Within r²SCAN, YZr2Al in P4/mmm (on the lattice of ScZr2Al) is found to have a lowest zone-center optical phonon frequency (negative if imaginary) of 158.5 cm-1.
LuAg2GaS4 in I-4 was studied in PET-OMat-S (machine-learned potential), where its lowest zone-center optical phonon frequency (negative if imaginary) equals 29.34 cm-1.
CuCd in Pnma, #62 was studied in r²SCAN, where its lowest zone-center optical phonon frequency (negative if imaginary) equals 46.59 cm-1.
NaSrHgBi in F-43m, #216 was studied in vdW-DF2, where its lowest zone-center optical phonon frequency (negative if imaginary) equals 43.41 cm-1.
Within PET-OMAD-S (machine-learned potential), HfZrAu2 in Pmmm, #47 is found to have a lowest zone-center optical phonon frequency (negative if imaginary) of 68.31 cm-1.
Within PET-MAD-S 1.6 (machine-learned potential), Zr3Ga5 in Pmmm is found to have a lowest zone-center optical phonon frequency (negative if imaginary) of 83.60 cm-1.
Within GGA-PBEsol, Lu2InBiO6 in R3 is found to have a lowest zone-center optical phonon frequency (negative if imaginary) of 97.07 cm-1, an average high-frequency dielectric constant of 5.274, a zero-frequency electronic refractive index (directional average) of 2.297 and a linear birefringence (e-ray index minus o-ray index) of -0.051.
Within PET-OMat-S (machine-learned potential), Ti6HfTa2In3 in Cmmm is found to have a lowest zone-center optical phonon frequency (negative if imaginary) of 43.27 cm-1.